{"compound": "Fe₃S₄", "space_group": "No. 2", "method": "r2SCAN", "avg. Bader charge (Fe) [e]": 0.99, "avg. Bader charge (S) [e]": -0.74}
{"compound": "NaNdS2", "space_group": "R-3m", "method": "r2SCAN", "avg. Bader charge (Na) [e]": 0.87, "avg. Bader charge (Nd) [e]": 1.96, "avg. Bader charge (S) [e]": -1.41}
{"compound": "SbP₂O₆F₂", "space_group": "No. 147", "method": "r2SCAN+rVV10", "avg. Bader charge (Sb) [e]": 2.68, "avg. Bader charge (P) [e]": 3.90, "avg. Bader charge (O) [e]": -1.47, "avg. Bader charge (F) [e]": -0.82}
{"compound": "Y₁₂MgFe₆", "space_group": "No. 204", "method": "r2SCAN", "avg. Bader charge (Y) [e]": 1.09, "avg. Bader charge (Mg) [e]": -1.62, "avg. Bader charge (Fe) [e]": -1.79}
{"compound": "C13H14N2O2", "space_group": "P-1", "method": "r2SCAN+rVV10", "avg. Bader charge (C) [e]": 0.31, "avg. Bader charge (H) [e]": 0.08, "avg. Bader charge (O) [e]": -1.23, "avg. Bader charge (N) [e]": -1.33}
{"compound": "CaRh₄Ga₆", "space_group": "No. 187", "method": "r2SCAN", "avg. Bader charge (Ca) [e]": 1.41, "avg. Bader charge (Rh) [e]": -0.95, "avg. Bader charge (Ga) [e]": 0.40}
{"compound": "K2AgCl4", "space_group": "P4/mmm", "method": "r2SCAN+rVV10", "avg. Bader charge (K) [e]": 0.86, "avg. Bader charge (Ag) [e]": 0.75, "avg. Bader charge (Cl) [e]": -0.62}
{"compound": "TaV(PO₄)₃", "space_group": "No. 161", "method": "r2SCAN+U", "avg. Bader charge (Ta) [e]": 3.18, "avg. Bader charge (V) [e]": 2.38, "avg. Bader charge (P) [e]": 3.92, "avg. Bader charge (O) [e]": -1.44}